compound  space group  case  functional  remark  result
Ba2MgSb2  Cmc2_1  -  r²SCAN+rVV10 and r²SCAN  -  elastic tensor component C11 67.8 GPa; elastic tensor component C12 21.7 GPa; elastic tensor component C13 23.5 GPa; elastic tensor component C22 51.6 GPa; elastic tensor component C23 23.4 GPa; elastic tensor component C33 41.5 GPa
Li2MnSiO4  Pc  -  r²SCAN+U  -  lattice vibrational free energy at 50 K 82 meV/atom; lattice vibrational free energy at 100 K 81 meV/atom; lattice vibrational free energy at 200 K 75 meV/atom; lattice vibrational free energy at 298 K 62 meV/atom; lattice vibrational free energy at 600 K -9 meV/atom; lattice vibrational free energy at 1000 K -156 meV/atom
thortveitite-type Mg2P2O7  -  -  r²SCAN  -  electron–LO-phonon coupling constant α_e 2.58; electron polaron binding energy E_p 191 meV; electron-polaron mass m_pol 0.79 m0; Fröhlich coupling constant α for holes 6.16; mean polar LO phonon energy 72 meV
BiMoO4F  C2/m  -  r²SCAN  -  ΔE_hull 14 meV/atom; cohesive energy (E_coh) 4.92 eV/atom; calculated density 5.21 g/cm³; formation enthalpy with spin-orbit coupling -1.955 eV/atom
C6H12Li2O12S2  P-1  -  r²SCAN+rVV10  -  Li RMS displacement per axis at 0 K 0.092 Å; H RMS displacement per axis at 0 K 0.141 Å; C RMS displacement per axis at 0 K 0.058 Å; O RMS displacement per axis at 0 K 0.070 Å; S RMS displacement per axis at 0 K 0.046 Å
mullite-type GdMn2O5  -  -  r²SCAN+U  -  average on-site force constant of Gd 210 N/m; average on-site force constant of Mn 400 N/m; average on-site force constant of O 217 N/m
BaNi2Si2  Cmcm  -  r²SCAN  -  Ba RMS displacement per axis at 0 K 0.042 Å; Ni RMS displacement per axis at 0 K 0.043 Å; Si RMS displacement per axis at 0 K 0.050 Å
Li2AlO(BO3)  P2_1/c  free holes  HSE06 + SOC  The holes are so heavy that they may hop rather than move in bands, which the calculation assumes  thermopower S with 1e+18 carriers/cm³ at 300 K 786 uV/K; thermopower S with 1e+19 carriers/cm³ at 300 K 588 uV/K; thermopower S with 1e+20 carriers/cm³ at 300 K 390 uV/K; thermopower S with 1e+21 carriers/cm³ at 300 K 189 uV/K
AgMnPdO4  Imma  -  r²SCAN+U and HSE06  -  static relative permittivity 12.8
MnSiO3  Pbcn  -  r²SCAN+U  -  net magnetic moment μ 0.00 Bohr magnetons per atom
shandite-type Rh3Pb2Se2  -  -  PBEsol + SOC  -  plasma energy ħω_p 2.8 eV; r.m.s. band velocity at the Fermi level 0.35 ×10⁶ m/s; Fermi-level density of states g(E_F) summed over spin 0.47 per eV per atom; electron-phonon coupling strength 0.52; transport EPC parameter 0.56; median phonon energy weighted by α_tr²F(ω)/ω 8.3 meV
SrCrO4  I41/a  -  r²SCAN  -  Sr phonon band center 124 cm^-1; Cr phonon band center 447 cm^-1; O phonon band center 435 cm^-1
NbPdSi  Pnma  -  r²SCAN  -  electron-phonon coupling strength 0.55; relative contribution of the three lowest phonon branches to λ 17 %; SC transition temperature (Tc) 2.2 K; anisotropic superconducting transition temperature 2.3 K; critical temperature T_c estimated with McMillan's equation 2.4 K; Allen–Dynes T_c 2.4 K
Sr3CaCoO6  R-3c  -  r²SCAN+U  -  lattice vibrational free energy at 50 K 56 meV/atom; lattice vibrational free energy at 100 K 54 meV/atom; lattice vibrational free energy at 200 K 44 meV/atom; lattice vibrational free energy at 298 K 26 meV/atom; lattice vibrational free energy at 600 K -67 meV/atom; lattice vibrational free energy at 1000 K -249 meV/atom
Rb2SiP4O13  P-1  -  r²SCAN  -  static relative permittivity 5.9
C12H6N4O2Zn  Pc  -  r²SCAN and r²SCAN+rVV10  -  high-frequency dielectric constant ε_∞ 3.32; ε_ionic 0.81; refraction index 1.82; optical anisotropy Δn 0.569; sub-bandgap reflectance 0.085; electronic part of the polarisability (α_el) 27.0 Å³ per formula unit
La2Ta3O8S2  Pnnm  -  r²SCAN  without LO-TO splitting  top zone-centre optical mode 932 cm^-1
ScAlSe3  Ama2  -  r²SCAN+rVV10 and r²SCAN  -  electron–LO-phonon coupling constant α_e 1.55; electron polaron binding energy E_p 60 meV; electron-polaron mass m_pol 1.6 m0; Fröhlich coupling constant α for holes 1.06; polaron binding energy for holes 40 meV; polaron-renormalized hole effective mass 0.67 m0
Ba4Sb2O  I4mm  -  r²SCAN+rVV10 and r²SCAN  signs depend on the cell's orientation  piezoelectric charge constant (d15) 7.8 pC/N; piezoelectric charge constant (d31) -4.9 pC/N; piezoelectric charge constant (d33) 17.0 pC/N
BaAgAuGeSe4  C2  -  r²SCAN+rVV10  -  ΔE_hull 9 meV/atom; cohesive energy (E_coh) 3.81 eV/atom; calculated density 6.39 g/cm³; formation enthalpy with spin-orbit coupling -0.797 eV/atom
Cs2KRhF6  Fm-3m  free holes  HSE06 + SOC  The holes are so heavy that they may hop rather than move in bands, which the calculation assumes  highest power factor normalised by the relaxation time at 300 K 0.33 ×10¹⁰ W/(m K² s); highest power factor normalised by the relaxation time at 600 K 0.25 ×10¹⁰ W/(m K² s); highest power factor normalised by the relaxation time at 900 K 0.34 ×10¹⁰ W/(m K² s)
CaSc2Te4  P2/m  -  r²SCAN+rVV10  -  average on-site force constant of Ca 68 N/m; average on-site force constant of Sc 95 N/m; average on-site force constant of Te 87 N/m
BaSn3O4  P-62c  -  r²SCAN  -  high-frequency dielectric constant ε_∞ 5.50; ε_ionic 7.19; refraction index 2.34; optical anisotropy Δn 0.076; sub-bandgap reflectance 0.162; electronic part of the polarisability (α_el) 22.3 Å³ per formula unit
Bi2WO6  P4_2/mnm  free carriers (electrons)  HSE06 + SOC  -  highest power factor normalised by the relaxation time at 300 K 6.6 ×10¹⁰ W/(m K² s); highest power factor normalised by the relaxation time at 600 K 17 ×10¹⁰ W/(m K² s); highest power factor normalised by the relaxation time at 900 K 31 ×10¹⁰ W/(m K² s)